Simulation summary

free-standing (0001) film of 4 cation layers cut from layered hexagonal (P63/mmc) ZnO, indices defined for lattice constants 3.4, 3.4, 4.4 Å, nothing adsorbed
functional: r2SCAN+rVV10
remark: not checked against measurements
average metal–oxygen bond distance for surface O bonded to 4 cations: 2.04 Å
average net atomic charge (Bader) of surface oxygen with 4 cation neighbors: -1.26 e

isolated slab with 6 metal-atom layers built from bulk P21/c ZrO2 in the (100) orientation, each face with 2 extra O in peroxide form per 28 Å² surface cell
functional: r2SCAN+rVV10
remark: not checked against measurements
average metal–oxygen bond distance for surface O bonded to 4 cations: 2.20 Å
average net atomic charge (Bader) of surface oxygen with 4 cation neighbors: -1.36 e
mean bond length of peroxide O bound to 1 cation (at the surface): 1.97 Å
mean Bader charge of peroxide O bound to 1 cation (at the surface): -0.58 e
mean bond length of peroxide O bound to 2 cations (at the surface): 2.16 Å
mean Bader charge of peroxide O bound to 2 cations (at the surface): -0.65 e

isolated slab with 8 metal-atom layers built from bulk ferroelectric Pca21 Hf0.5Zr0.5O2 in the (010) orientation, c-axis polarization, alternating hafnium and zirconium planes, H2O uptake of 2 per 27 Å² per side
functional: r2SCAN+rVV10
remark: not checked against measurements
average metal–oxygen bond distance for surface O bonded to 4 cations: 2.17 Å
average net atomic charge (Bader) of surface oxygen with 4 cation neighbors: -1.34 e
mean OH–cation bond distance for surface OH with 1 cation neighbour: 2.01 Å
average q_Bader of surface OH bound to 1 cation: -0.66 e
average bond length of surface OH bridging 2 metal atoms: 2.16 Å
avg. OH Bader charge (at the surface, bound to 2 cations): -0.68 e

isolated slab with 5 metal-atom layers built from bulk ferroelectric Pca21 HfO2 in the (111) orientation, polarization along c, NH3 adsorbed on both sides, 1 per side per 45 Å² surface cell
functional: r2SCAN+rVV10
remark: not checked against measurements
average bond length of 4-fold coordinated O at the positive polar surface: 2.17 Å
average net atomic charge (Bader) of oxygen with 4 cation neighbors at the polarization's positive face: -1.35 e